Computed values

crystal, system, method, cell spin magnetic moment [μB], maximum local spin moment [μB]
2H-barium nickelate, "vanadium at the Ni position, 1 in 6", PBEsol+U, 1.002, 0.615